Calculations on polar orthorhombic (Pca21) Hf0.5Zr0.5O2 with Si on 6.25% of the cation sites (clamped to the polar phase's (111) plane at -1% biaxial strain, in its own lowest orientation, one quasi-random Hf15Zr15Si2O64 cell) with DFT-LDA (remark: not checked against measurements) yield a shortest edge of the pseudocubic cell of 4.945 Å, a middle edge of the pseudocubic cell of 4.968 Å and a longest edge of the pseudocubic cell of 5.215 Å. With r²SCAN, we obtain for tantalum-doped monoclinic ZrO2, S.G. P21/c, cation-site fractions 12.5% Ta and 3.12% compensating vacancies (stress-free, Zr27Ta4O64 SQS supercell, one configuration) (remark: not checked against measurements) a shortest edge of the pseudocubic cell of 5.132 Å, a middle edge of the pseudocubic cell of 5.209 Å and a longest edge of the pseudocubic cell of 5.302 Å. With r²SCAN, we obtain for titanium-doped Hf0.5Zr0.5O2, antipolar orthorhombic phase (Pbca), dopant concentration 25% of cation sites (stress-free, Hf12Zr12Ti8O64 SQS supercell, one configuration) (remark: not checked against measurements) a shortest edge of the pseudocubic cell of 4.944 Å, a middle edge of the pseudocubic cell of 5.017 Å and a longest edge of the pseudocubic cell of 5.183 Å. With HSE, we obtain for (Sc, Ta) co-doped monoclinic ZrO2 (P21/c) with 12.5% Sc and 12.5% Ta on the cation sites (stress-free, Zr24Sc4Ta4O64 SQS supercell, one configuration) (remark: not checked against measurements) a shortest edge of the pseudocubic cell of 5.118 Å, a middle edge of the pseudocubic cell of 5.167 Å and a longest edge of the pseudocubic cell of 5.297 Å. With GGA-PBEsol, we obtain for cobalt-doped Hf0.5Zr0.5O2, antipolar orthorhombic phase (Pbca), 3.12% of cation sites doped, 1.56% of oxygen sites vacant as compensation (stress-free, Zr16Hf15CoO63 SQS supercell, one configuration) (remark: not checked against measurements) a shortest edge of the pseudocubic cell of 5.003 Å, a middle edge of the pseudocubic cell of 5.067 Å and a longest edge of the pseudocubic cell of 5.227 Å. Calculations on antipolar Pbca-HfO2 with 50% Zr on the cation sublattice and sequential dopant filling of adjacent (010) cation planes (indexed in the polar cell) (variable-cell relaxation to zero stress, Hf16Zr16O64 supercell) with GGA-PBEsol yield a shortest edge of the pseudocubic cell of 5.007 Å, a middle edge of the pseudocubic cell of 5.058 Å and a longest edge of the pseudocubic cell of 5.233 Å. With GGA-PBEsol, we obtain for the polar Pca2₁ phase of HfO2 with 6.25 cat.% Al and compensating vacancies on 1.56% of O sites (lattice-matched to the polar phase's (001) plane under -1% biaxial strain, own minimum-energy orientation, cation disorder from a single Hf30Al2O63 SQS) (remark: not checked against measurements) a shortest edge of the pseudocubic cell of 4.948 Å, a middle edge of the pseudocubic cell of 5.062 Å and a longest edge of the pseudocubic cell of 5.167 Å. With r²SCAN, we obtain for vacancy-compensated N-doped HfO2 (monoclinic, P21/c) with 3.12% N on anion sites and 1.56% vacancies on O sites (sharing the in-plane lattice of the polar phase's (111) film at 0% biaxial strain, in the orientation where its own energy is lowest, Hf32O61N2 computational cell) (remark: not checked against measurements; the monoclinic phase is strongly distorted) a shortest edge of the pseudocubic cell of 5.066 Å, a middle edge of the pseudocubic cell of 5.174 Å and a longest edge of the pseudocubic cell of 5.399 Å. Calculations on the P21/c monoclinic phase of ZrO2 with Al dopants at 18.8% of cation sites and charge-neutralizing O vacancies at 4.69% of sites (stress-free, Zr26Al6O61 SQS supercell, one configuration) with r²SCAN+rVV10 (remark: not checked against measurements) yield a shortest edge of the pseudocubic cell of 5.063 Å, a middle edge of the pseudocubic cell of 5.130 Å and a longest edge of the pseudocubic cell of 5.247 Å. Calculations on tetragonal (P42/nmc) Hf0.5Zr0.5O2 with Cr on 18.8% of the cation sites and compensating vacancies on 4.69% of the O sites (stress-free, one quasi-random Hf13Zr13Cr6O61 cell) with HSE (remark: not checked against measurements; the tetragonal cell is distorted, and is tetragonal only on average) yield a shortest edge of the pseudocubic cell of 5.045 Å, a middle edge of the pseudocubic cell of 5.053 Å and a longest edge of the pseudocubic cell of 5.187 Å. Calculations on Hf0.5Zr0.5O2 in the tetragonal P42/nmc phase with 6.25% lutetium and 6.25% tantalum substitution on the cation sublattice (stress-free, Hf14Zr14Lu2Ta2O64 SQS supercell, one configuration) with HSE (remark: not checked against measurements; the tetragonal cell is distorted, and is tetragonal only on average) yield a shortest edge of the pseudocubic cell of 5.082 Å, a middle edge of the pseudocubic cell of 5.083 Å and a longest edge of the pseudocubic cell of 5.233 Å. Calculations on P42/nmc-phase Hf0.5Zr0.5O2 whose cation sites are 6.25% La and whose O sites are 1.56% vacant, the vacancies compensating the dopant (lattice-matched to the polar phase's (111) plane under +3% biaxial strain, own minimum-energy orientation, cation disorder from a single Hf15Zr15La2O63 SQS) with r²SCAN (remark: not checked against measurements; the tetragonal cell is distorted, and is tetragonal only on average) yield a shortest edge of the pseudocubic cell of 5.187 Å, a middle edge of the pseudocubic cell of 5.195 Å and a longest edge of the pseudocubic cell of 5.253 Å. Calculations on the P21/c monoclinic phase of HfO2 with Sc dopants at 6.25% of cation sites and charge-neutralizing O vacancies at 1.56% of sites (lattice-matched to the polar phase's (001) plane under -3% biaxial strain, own minimum-energy orientation, cation disorder from a single Hf30Sc2O63 SQS) with r²SCAN (remark: not checked against measurements) yield a shortest edge of the pseudocubic cell of 4.879 Å, a middle edge of the pseudocubic cell of 5.083 Å and a longest edge of the pseudocubic cell of 5.410 Å. With HSE, we obtain for baddeleyite-type (P21/c) ZrO2 with Sc substituting 6.25% of the cations, dopant-compensating vacancies on 1.56% of the O sites and additional uncompensated vacancies on 3.12% of the O sites (stress-free, Zr30Sc2O61 SQS supercell, one configuration) (remark: not checked against measurements) a shortest edge of the pseudocubic cell of 5.151 Å, a middle edge of the pseudocubic cell of 5.180 Å and a longest edge of the pseudocubic cell of 5.312 Å. Calculations on monoclinic (P21/c) ZrO2 with Mg on 3.12% of the cation sites and Ta on 6.25% of the cation sites (stress-free, one quasi-random Zr29Ta2MgO64 cell) with HSE (remark: not checked against measurements) yield a shortest edge of the pseudocubic cell of 5.134 Å, a middle edge of the pseudocubic cell of 5.181 Å and a longest edge of the pseudocubic cell of 5.314 Å. With r²SCAN+rVV10, we obtain for tetragonal (P42/nmc) HfO2 (clamped to the polar phase's (001) plane at +1% biaxial strain, in its own lowest orientation) (remark: not checked against measurements) a shortest edge of the pseudocubic cell of 5.025 Å, a middle edge of the pseudocubic cell of 5.069 Å and a longest edge of the pseudocubic cell of 5.283 Å. Calculations on monoclinic Hf0.25Zr0.75O2, space group P21/c, with Ce substituted on 6.25% of the cation sublattice (stress-free, Zr23Hf7Ce2O64 SQS supercell, one configuration) with r²SCAN yield a shortest edge of the pseudocubic cell of 5.174 Å, a middle edge of the pseudocubic cell of 5.233 Å and a longest edge of the pseudocubic cell of 5.351 Å. Calculations on the polar Pca2₁ phase of Hf0.5Zr0.5O2 with 6.25 cat.% Sc and compensating vacancies on 1.56% of O sites (lattice-matched to the polar phase's (001) plane under -3% biaxial strain, own minimum-energy orientation, cation disorder from a single Hf15Zr15Sc2O63 SQS) with r²SCAN (remark: not checked against measurements) yield a shortest edge of the pseudocubic cell of 4.899 Å, a middle edge of the pseudocubic cell of 5.099 Å and a longest edge of the pseudocubic cell of 5.317 Å. With DFT-LDA, we obtain for P42/nmc-phase HfO2 whose cation sites are 18.8% Fe and whose O sites are 4.69% vacant, the vacancies compensating the dopant (stress-free, Hf26Fe6O61 SQS supercell, one configuration) (remark: not checked against measurements; the tetragonal cell is distorted, and is tetragonal only on average) a shortest edge of the pseudocubic cell of 4.984 Å, a middle edge of the pseudocubic cell of 5.011 Å and a longest edge of the pseudocubic cell of 5.066 Å. Calculations on antipolar orthorhombic (Pbca) ZrO2 with Y on 6.25% of the cation sites and compensating vacancies on 1.56% of the O sites (clamped to the polar phase's (001) plane at 0% biaxial strain, in its own lowest orientation, one quasi-random Zr30Y2O63 cell) with GGA-PBEsol (remark: not checked against measurements) yield a shortest edge of the pseudocubic cell of 5.048 Å, a middle edge of the pseudocubic cell of 5.066 Å and a longest edge of the pseudocubic cell of 5.265 Å. Calculations on P42/nmc-phase ZrO2 whose cation sites are 3.12% Ca and whose O sites are 1.56% vacant, the vacancies compensating the dopant (lattice-matched to the polar phase's (001) plane under 0% biaxial strain, own minimum-energy orientation, cation disorder from a single Zr31CaO63 SQS) with GGA-PBEsol (remark: not checked against measurements) yield a shortest edge of the pseudocubic cell of 5.055 Å, a middle edge of the pseudocubic cell of 5.071 Å and a longest edge of the pseudocubic cell of 5.259 Å. With GGA-PBEsol, we obtain for monoclinic ZrO2, space group P21/c, with Ce substituted on 6.25% of the cation sublattice (lattice-matched to the polar phase's (001) plane under -3% biaxial strain, own minimum-energy orientation, cation disorder from a single Zr30Ce2O64 SQS) (remark: not checked against measurements; the monoclinic phase is strongly distorted) a shortest edge of the pseudocubic cell of 4.925 Å, a middle edge of the pseudocubic cell of 5.115 Å and a longest edge of the pseudocubic cell of 5.475 Å. With r²SCAN, we obtain for scandium-doped Hf0.5Zr0.5O2, antipolar orthorhombic phase (Pbca), 6.25% of cation sites doped, 1.56% of oxygen sites vacant as compensation (stress-free, Hf15Zr15Sc2O63 SQS supercell, one configuration) (remark: not checked against measurements) a shortest edge of the pseudocubic cell of 5.027 Å, a middle edge of the pseudocubic cell of 5.091 Å and a longest edge of the pseudocubic cell of 5.242 Å. Calculations on (Sc, Ta) co-doped monoclinic Hf0.5Zr0.5O2 (P21/c) with 3.12% Sc and 3.12% Ta on the cation sites (stress-free, Hf15Zr15ScTaO64 SQS supercell, one configuration) with GGA-PBEsol (remark: not checked against measurements) yield a shortest edge of the pseudocubic cell of 5.106 Å, a middle edge of the pseudocubic cell of 5.187 Å and a longest edge of the pseudocubic cell of 5.277 Å.